Calculated properties

DFT (r2SCAN) run on Mn2Cu [Fmmm] finished: total magnetic moment per atom = 0.0 μ_B/atom
isotropic Eliashberg theory in r2SCAN run on NbPS [No. 71] finished: r2SCAN superconducting transition temperature from isotropic Eliashberg theory = 3.5 K [observed: superconducting temperature = 12.5 K (orthorhombic)]
r2SCAN+U run on BaFe3AsO7 [No. 166] finished: incompressibility = 59 GPa
DFT (r2SCAN) run on Fe2GeO5 [No. 141] finished: cell volume per atom = 12 Å^3/atom
HSE06+D3 run on potassium copper telluride (K13Cu15Te14) [No. 143] finished: theoretical energy gap = 1.6 eV
DFT (r2SCAN) run on scandium iron telluride (Sc6FeTe2) [No. 189] finished: density ρ = 4.86 g/cc, energy relative to competing phases = -5 meV/atom, atomisation energy per atom = 4.36 eV atom⁻¹, density of states at the Fermi energy = 0.84 per eV per atom
r2SCAN+rVV10 run on AuSbF2 [No. 12] finished: total magnetic moment per atom = 0.0 μ_B/atom
r2SCAN+rVV10 run on RbNaLiMn3P3 [No. 99] finished: formation energy per atom = -0.7 eV atom⁻¹
DFT (r2SCAN) run on ZnMn3O4 [I-42m] finished: density ρ = 4.85 g/cc, energy relative to competing phases = 20 meV/atom, atomisation energy per atom = 4.64 eV atom⁻¹
DFT (r2SCAN) run on tulameenite (FePt2Cu) (remark: the crystal is unstable) finished: exothermicity of reaction with solid S = 0.80 eV per S atom
DFT (r2SCAN) run on Mn-Co-Zn compound Mn2CoZn [No. 136], (110) facet finished: work function φ = 4.0 eV
DFT (r2SCAN) run on VCu [P4/nmm] finished: formation energy per atom = 0.0 eV atom⁻¹
r2SCAN+rVV10 run on Na-Ga-Sn compound NaGaSn [No. 216] finished: rigidity modulus = 22 GPa, Young's modulus = 54 GPa
r2SCAN+rVV10 run on Sb4B19O2N17Br5F [No. 1], (015) facet finished: specific surface energy = 0.2 J m-2
DFT (r2SCAN) run on CaFe2ScN3 [P-4m2] finished: total magnetic moment per atom = 0.0 μ_B/atom
G0W0@r2SCAN run on KBe5Al4B11O28 [No. 3] finished: offset of the lowest direct bandgap above the fundamental bandgap in one-shot GW before excitonic corrections = 0.02 eV